Within r2SCAN meta-GGA, intermetallic WNiPt6 (I4/mmm) is found to have a tungsten electric field gradient (V_zz) of -10.4 ×10²¹ V/m², a quadrupole asymmetry parameter for tungsten of 0.00, a nickel electric field gradient (V_zz) of -5.43 ×10²¹ V/m², a quadrupole asymmetry parameter for nickel of 0.00, a Ni NQCC (absolute value) of 21.3 MHz and a highest-frequency Ni NQR line of 10.6 MHz.